ScGa3O6 [R3, rhombohedral]
functional: DFT (PBE)
energy of mixing from Sc2O3 and Ga2O3 in the R-3c structure: 21.80 meV/atom

carborundum (SiC) [P6_3/mmc, hexagonal], (10-10) surface plane, 9.9 Å slab
functional: DFT-LDA
surface energy: 3.7 J/m²
expt.: SiC (hexagonal, P63mc): mean surface energy = 3 J/m²

Hf2Nb2C2PN [I4/mmm]
functional: DFT (PBEsol)
lattice constant a: 4.695 Å
lattice constant c: 9.221 Å

double perovskite Ba2MgWO6 [Fm-3m]
functional: DFT (PBE)
theoretical widest gap near the Fermi level: 2.859 eV
theoretical gap between filled and empty levels: 2.859 eV

ordered Sc0.6Al0.2In0.2N [Cm, monoclinic]
functional: SevenNet-0 (machine-learned potential)
energy of formation: -1.3 eV per atom

LaIrP(110) slab [I4_1md, tetragonal], 7.3 Å slab
functional: r2SCAN+D3(BJ)-ATM
theoretical band gap: 0.0 eV
expt.: bulk LaIrP (I41md): band gap = 0 eV (a metal, no gap)

Mn3Sn(0001) slab [P6_3/mmc, hexagonal], 8.5 Å slab
functional: DFT (PBEsol)
mean distance to the nearest neighbour: 2.515 Å
distance between the film's outermost nuclei: 6.924 Å
shortest distance between two atoms: 2.422 Å

β-RuP4 [P-1], (010) surface, 13.2 Å film
functional: rev-vdW-DF2
remark: doubtful: the gap is so narrow that the bands may be crossed or inverted
theoretical band gap: 0.1 eV
expt.: bulk RuP4 (h, triclinic, P-1): band gap = 0.64 eV (powder, 400 to 550 K, thermal gap, twice the resistivity activation energy, resistivity vs temperature)

HfNbTi2O8 [Cmm2]
functional: hybrid DFT (HSE06)
net moment: 0.1 μB per atom

Be2PI [R3m, rhombohedral], sheet, 3-layer
functional: PBEsol+SOC
theoretical band gap: 0.0 eV

Nb3N5 [Cmcm], (001) surface, 10.3 Å film
functional: DFT-LDA
electron affinity: 4.1 eV

titanium(IV) oxide (TiO2) [P3_121, trigonal], P substitutional on O, 1-in-18 replacement
functional: DFT (r2SCAN)
theoretical gap between filled and empty levels: 1.116 eV

SnPtS2Se2 [P3m1, trigonal], neutral interstitial O, simulation box of 24 atoms
functional: PBE+D3(BJ)
theoretical gap between filled and empty levels: 0.033 eV

HfBiZn(110) slab [P4/mmm, tetragonal], 6.8 Å slab
functional: DFT (PBEsol)
remark: doubtful: the cells may differ in a second way, such as a distortion that only some of them made, so their differences needn't come from the stated change
surface energy: 0.8 J/m²

fluorite CdF2 [Fm-3m], (111) surface, 12.5 Å film
functional: rVV10
theoretical band gap: 3.0 eV
expt.: bulk CdF2 (cubic fluorite, Fm-3m): band gap = 8.0 eV

B33 HfNi [Cmcm]
functional: DFT (PBE)
density of states within about 0.2 eV of the Fermi level: 0.675 states/eV per atom
mean Fermi velocity: 3.266 10⁵ m/s